Computed values

## a-GaZnO (Ga:Zn = 2:1), Ga atom (bonded to 4 O; 3.28 Å from the defect) at an O vacancy with one H 2.8 Å away (charge -1; as H on metal; the missing O was bonded to 2 Ga and 1 Zn; the metals nearest to the vacant site are Ga at 1.5 Å, Ga at 1.5 Å, Zn at 2.6 Å, Ga at 3.5 Å and Zn at 3.5 Å)
r²SCAN results
remark: such values missed their lab check; a learned potential made the glass; metals trap two of the electrons; the sign means little, as η is near 1
quadrupole interaction constant C_Q of the ⁷¹Ga nucleus: -20.2 MHz
quadrupolar asymmetry parameter η_Q: 0.98

## non-crystalline In–Ga–Zn oxide with [In]:[Ga]:[Zn] = 1:4:1, Ga atom (neighbours O at 1.85, 1.89 and 1.93 Å; H at 1.55 Å; nearest metal Zn at 3.10 Å; 1.55 Å from the defect) at an O vacancy holding two H (charge 0; as two H on metals; the missing O was bonded to 2 Ga and 1 Zn; nearest metals Ga at 1.8 Å, Ga at 2.4 Å, Zn at 2.6 Å, Ga at 3.0 Å and Ga at 3.6 Å)
r²SCAN results
remark: such values missed their lab check; a learned potential made the glass; includes a lasting rearrangement of the glass
quadrupole interaction constant C_Q of the ⁷¹Ga nucleus: -28.6 MHz
quadrupolar asymmetry parameter η_Q: 0.45

## amorphous form of Ga₂O₃, Ga atom (bonded to 5 O at 1.83 to 2.17 Å), pristine, quenched model 8
LAK on r²SCAN geometries results
remark: such values missed their lab check; a learned potential made the glass; the sign means little, as η is near 1
quadrupole interaction constant C_Q of the ⁷¹Ga nucleus: -19.6 MHz

## amorphous In-Ga oxide (In:Ga = 1:5), Ga atom (bonded to 4 O; to 5 O without the defect; 3.08 Å from the defect) at an O vacancy (charge +2; the missing O was bonded to 1 In and 2 Ga; nearest metals In at 2.3 Å, Ga at 2.5 Å, Ga at 2.9 Å, Ga at 3.1 Å and Ga at 3.3 Å)
r²SCAN results
remark: such values missed their lab check; a learned potential made the glass; includes a lasting rearrangement of the glass
quadrupole interaction constant C_Q of the ⁷¹Ga nucleus: -23.3 MHz
quadrupolar asymmetry parameter η_Q: 0.55